AgScS2 [I-42d, tetragonal] was studied in DFT (r2SCAN), where its formation energy equals -1.29 eV per atom.
Within DFT (PBEsol), the (10-16) surface of Ti3C [P-3m1] is found to have a work function of 3.54 eV.
Within DFT (r2SCAN), Ru4SeS7 [Pm, monoclinic] is found to have a formation energy of -0.64 eV per atom.
Within hybrid DFT (HSE06), SrPtO3 [Pnma, orthorhombic] is found to have a computed band gap of 3.63 eV.
Within the study of a defect in DD-RSH-CAM (with r2SCAN+rVV10's lattice and size correction), a missing F atom in NH4Cd2F5 [P21/m, monoclinic] is found to have a defect's acceptor level by DD-RSH-CAM, above the valence-band top of 8.03 eV.
Sc6Hf2N7 [P-1, triclinic] was studied in DFT (r2SCAN), where its formation energy equals -2.03 eV per atom.
Within DFT (r2SCAN), the (130) surface of Sc5Ir2Ga5 [Immm, orthorhombic] is found to have an adsorption energy of whole H2 in r2SCAN of -0.22 eV.
Sr5ZnSn2N2 [P4/mmm, tetragonal] was studied in DFT (r2SCAN), where its shear modulus equals 34 GPa and its Young's modulus equals 83 GPa.